{"compound": "a-SiO2 slab with 4.1 surface OH per nm²", "system": "reaction O-H* + HfCl4 → O-HfCl3* + HCl at a full inhibitor layer of butylphosphonic acid (bound by BuPO3H2 + OH* → PC4H10O3* + H2O; 3.4 per nm²), less one molecule per cell,, in-plane cell area 1.45 nm², pressure of the gas 10 Pa", "method": "transition-state theory on r²SCAN+rVV10", "remark": "not checked against measurements; one patch of a glass that a learned potential made; the slab has a lower form; with estimated vibrations", "log10 A (s⁻¹), reaction from the adsorbed state, 250 °C": 13.1, "common logarithm of the forward reaction rate coefficient (per second, from the adsorbed state) at 250 °C": 0.7}
{"compound": "clean Ru(0001)", "system": "reaction SiMe2Cl2 → SiC2H6* + Cl* + Cl* (in which further bonds part too; SiMe2Cl2 = dichlorodimethylsilane), in-plane cell area 1.01 nm², pressure of the gas 10 Pa", "method": "transition-state theory on r²SCAN+rVV10", "remark": "this method missed its lab check on sticking probabilities; with estimated vibrations", "log10 A (s⁻¹), reaction from the adsorbed state, 250 °C": 12.3, "common logarithm of the forward reaction rate coefficient (per second, from the adsorbed state) at 250 °C": 7.6}
{"compound": "clean Mo(110)", "system": "reaction [C4H9S]* + GaMe3 → Me* + [C4H9S]GaMe2 (GaMe3 = trimethylgallium) at a full inhibitor layer of butanethiol (bound by BuSH → C4H9S* + ½ H2; 5.9 per nm²), less one molecule per cell,, in-plane cell area 1.54 nm², pressure of the gas 10 Pa", "method": "transition-state theory on r²SCAN+rVV10", "remark": "not checked against measurements; from a constrained structure, not a true saddle; the top may be a constrained point on the way into the layer; with estimated vibrations", "log10 A (s⁻¹), reaction from the adsorbed state, 250 °C": 10.9, "common logarithm of the forward reaction rate coefficient (per second, from the adsorbed state) at 250 °C": -0.1}
{"compound": "amorphous Al2O3 with 7.2 OH per nm²", "system": "reaction [C5H7O2]* + Mo(MeCp)(CO)2(NO) → [C5H7O2]Mo(MeCp)(CO)(NO)* + CO (Mo(MeCp)(CO)2(NO) = dicarbonyl(methylcyclopentadienyl)(nitrosyl)molybdenum) at a full inhibitor layer of acetylacetone (enol) (bound by Hacac + OH* → C5H7O2* + H2O; 3.6 per nm²), less one molecule per cell,, 1.11 nm² cell, gas at 10 Pa", "method": "transition-state theory on r²SCAN+rVV10", "remark": "not checked against measurements; an unconfirmed saddle; one patch of a glass that a learned potential made; the slab has a lower form; with estimated vibrations", "log10 A (s⁻¹), reaction from the adsorbed state, 250 °C": 11.3, "common logarithm of the forward reaction rate coefficient (per second, from the adsorbed state) at 250 °C": -12.7}
{"compound": "pristine TiN(100)", "system": "reaction [C6H6N]* + MoO2Br2 → Br* + [C6H6N]MoO2Br at a full inhibitor layer of aniline (bound by aniline → C6H6N* + ½ H2; 4.5 per nm²), in-plane cell area 1.78 nm², pressure of the gas 10 Pa", "method": "transition-state theory on r²SCAN+rVV10", "remark": "not checked against measurements; from a constrained structure, not a true saddle; its electronic state is in doubt; the top may be a constrained point on the way into the layer; with estimated vibrations", "log10 A (s⁻¹), reaction from the adsorbed state, 400 °C": 11.5, "common logarithm of the forward reaction rate coefficient (per second, from the adsorbed state) at 400 °C": -3.1}
{"compound": "clean Cu(111)", "system": "reaction [C5HF6O2]* + Hf(NMe2)4 → NMe2* + [C5HF6O2]Hf(NMe2)3* (Hf(NMe2)4 = tetrakis(dimethylamido)hafnium) at a full inhibitor layer of hexafluoroacetylacetone (enol) (bound by Hhfac → C5HO2F6* + ½ H2; 2.7 per nm²), in-plane cell area 1.48 nm², pressure of the gas 10 Pa", "method": "transition-state theory on r²SCAN+rVV10", "remark": "not checked against measurements; from a constrained structure, not a true saddle; with estimated vibrations", "log10 A (s⁻¹), reaction from the adsorbed state, 250 °C": 9.9, "common logarithm of the forward reaction rate coefficient (per second, from the adsorbed state) at 250 °C": -6.7}
{"compound": "non-crystalline Si3N4 with 4.3 surface NH2 and 4.3 surface NH per square nanometer", "system": "reaction Mo(CO)6 → MoC6O6(NH2)* (in which the surface's Si-N bond parts, with what it took from the surface in brackets) at a full inhibitor layer of hexafluoroacetylacetone (enol) (bound by Hhfac + NH2* → C5HO2F6* + NH3; 1.7 per nm²), less one molecule per cell,, in-plane cell area 1.16 nm², pressure of the gas 10 Pa", "method": "transition-state theory on r²SCAN+rVV10", "remark": "not checked against measurements; its edge-sharing tetrahedra may be unusually reactive; one patch of a glass that a learned potential made; the slab has a lower form; with estimated vibrations", "log10 A (s⁻¹), reaction from the adsorbed state, 250 °C": 10.5, "common logarithm of the forward reaction rate coefficient (per second, from the adsorbed state) at 250 °C": -3.8}
{"compound": "bare W(110)", "system": "reaction [C2H5O]* + Hf(NEtMe)4 → NEtMe* + [C2H5O]Hf(NEtMe)3 (Hf(NEtMe)4 = tetrakis(ethylmethylamido)hafnium) at a full inhibitor layer of ethanol (bound by EtOH → C2H5O* + ½ H2; 6.7 per nm²), 1.48 nm² cell, gas at 10 Pa", "method": "transition-state theory on r²SCAN+rVV10", "remark": "not checked against measurements; a structure isn't fully relaxed; an inhibitor lifts off the surface, over an unknown barrier; from a constrained structure, not a true saddle; with estimated vibrations", "log10 A (s⁻¹), reaction from the adsorbed state, 250 °C": 9.4, "common logarithm of the forward reaction rate coefficient (per second, from the adsorbed state) at 250 °C": -35.8}
{"compound": "a-HfO2 slab with 6.7 surface OH per nm²", "system": "reaction O-[C3H9Si]* + Hf(NEtMe)4 → O-Hf(NEtMe)3* + [C3H9Si]NEtMe (Hf(NEtMe)4 = tetrakis(ethylmethylamido)hafnium) at a full inhibitor layer of (dimethylamino)trimethylsilane (bound by SiMe3(NMe2) + H* → SiC3H9* + C2H7N; 2.5 per nm²), less one molecule per cell,, in-plane cell area 1.19 nm², pressure of the gas 10 Pa", "method": "transition-state theory on r²SCAN+rVV10", "remark": "not checked against measurements; crowded by its periodic images; one patch of a glass that a learned potential made; other bonds change too; with estimated vibrations", "log10 A (s⁻¹), reaction from the adsorbed state, 250 °C": 8.0, "common logarithm of the forward reaction rate coefficient (per second, from the adsorbed state) at 250 °C": -4.7}